Ga₂AlN₂Sb (P6₃mc, #186) / HSE06+D3(BJ) (remark: doubtful: it includes the strain energy of another functional's geometry) / formation enthalpy -0.30 eV per atom
Cs3NiO2 (P42/mnm) / WC (remark: doubtful: it includes the strain energy of another functional's geometry) / formation enthalpy -0.99 eV per atom
Cd2Sn2STe3 (P4/mmm) / r²SCAN / formation enthalpy -0.35 eV per atom
V₂GaGe (P6₃/mmc, #194) / PBEsol / formation enthalpy 0.07 eV per atom
La3Ir7Pd2 (R-3m) / PET-OMat-S (machine-learned potential) / formation enthalpy -0.59 eV per atom
MnFe₁₁Ag₄Pd₂Ni₂ (I4mm, #107) / BEEF-vdW (remark: doubtful: it includes the strain energy of another functional's geometry) / formation enthalpy 0.22 eV per atom
PdSn3P4 (Pc) / BEEF-vdW (remark: doubtful: it includes the strain energy of another functional's geometry) / formation enthalpy -0.02 eV per atom
ordered Zr₀.₇₅Ti₀.₂₅Se₂ (Cmmm, #65) / LDA (remark: doubtful: it includes the strain energy of another functional's geometry) / formation enthalpy -1.14 eV per atom
BiAsTe₃ (R3m, #160) / RPA@r²SCAN / formation enthalpy -0.09 eV per atom
CaMgGe2P4 (I-4) / PBEsol (remark: doubtful: it relaxed to a cell whose proportions differ from the given one's by over 8%) / formation enthalpy -0.36 eV per atom
SrTeSe₂ (P4mm, #99) / PBEsol / formation enthalpy -0.97 eV per atom
NaSr₂Ca₂B₃N₆ (Fmmm, #69) / rev-vdW-DF2 / formation enthalpy -1.24 eV per atom
BaZrPd₂Sb₂ (P3̄m1, #164) / WC (remark: doubtful: it includes the strain energy of another functional's geometry) / formation enthalpy -0.90 eV per atom
MgSb₄Te₇ (P3̄m1, #164) / PET-OMat-S (machine-learned potential) (remark: doubtful: it includes the strain energy of another functional's geometry) / formation enthalpy -0.24 eV per atom
In2Ag2Sn3 (I4/mmm) / r²SCAN / formation enthalpy 0.12 eV per atom
ordered Mg₀.₆₂₅Zn₀.₃₇₅S (Pm, #6) / HSE06 / formation enthalpy -1.31 eV per atom
AgGe₂Te₃ (C2/m, #12), atomic ordering with C2/m symmetry / MACE-MPA-0 (machine-learned potential) / formation enthalpy -0.09 eV per atom
Y₂H₂BrI₃ (P3̄m1, #164), P3̄m1 chemical order, 5% hetero-pairs / PET-OMAD-S (machine-learned potential) (remark: doubtful: it includes the strain energy of another functional's geometry) / formation enthalpy -1.46 eV per atom
Zr₂TiSe₆ (P3̄1m, #162) / rev-vdW-DF2 / formation enthalpy -1.28 eV per atom
Ag₂Cu₃ (R3̄m, #166) / r²SCAN+rVV10 / formation enthalpy 0.12 eV per atom
PtS (platinum(II) sulfide) (Fm3̄m, #225) / PET-OMat-S (machine-learned potential) / formation enthalpy 0.06 eV per atom [measured: PtS (P42/mmc): formation enthalpy -20.18 kcal/mol (298 K)]
Hf₂MnNi₃ (R3̄m, #166) / PBEsol / formation enthalpy -0.41 eV per atom
BaPdPO₆ (P312, #149) / r²SCAN / formation enthalpy -1.73 eV per atom
scheelite-type ScVO4 (I41/a) / HSE06 / formation enthalpy -3.01 eV per atom
Ta₂Sn₂S₇Se (P3m1, #156) / optB86b-vdW (remark: doubtful: it includes the strain energy of another functional's geometry) / formation enthalpy -0.78 eV per atom
Hf₂MoSiC₄ (P3m1, #156), P3m1 chemical order, 30% hetero-pairs / SOGGA11 (remark: doubtful: it includes the strain energy of another functional's geometry) / formation enthalpy -0.18 eV per atom
BaPbZr2O6 (Amm2) / revTPSS / formation enthalpy -2.93 eV per atom
Ru5CoPd3Pt (Pmm2) / r²SCAN (remark: doubtful) / formation enthalpy 0.24 eV per atom
In₂Al₄As₃Sb₃ (P3m1, #156) / PET-OMAD-S+D3(BJ) (machine-learned potential) / formation enthalpy -0.10 eV per atom
YWN3 (P21/m) / SevenNet-l3i5 (machine-learned potential) / formation enthalpy -1.04 eV per atom
Ge₂BiSc₃Te₈ (Pm, #6) / r²SCAN+rVV10 / formation enthalpy -0.79 eV per atom
SrPbCo₄C₄ (I422, #97) / r²SCAN+rVV10 / formation enthalpy 0.48 eV per atom